Calculated properties

- bare Co(0001), reaction Hf(NEtMe)4 → C12H31HfN4* + H* (by C-H scission; Hf(NEtMe)4 = tetrakis(ethylmethylamido)hafnium), 1.47 nm² cell: RPBE//r2SCAN+rVV10 (remark: not checked against measurements) energy of the adsorbed products relative to the separated reactants, with surface annealing 1.24 eV
- clean Cu(111) surface, reaction AlHMe2 → AlMe2* + H* (AlHMe2 = hydridodimethylaluminium) at a full inhibitor layer of aniline (bound by aniline → C6H6N* + ½ H2; 5.4 per nm²), surface cell area 1.48 nm²: r2SCAN+rVV10 (remark: not checked against measurements; includes a rearrangement of the surface; other bonds change too; the inhibitors move aside, over an unknown barrier) ΔE, separated reactants → adsorbed products -0.50 eV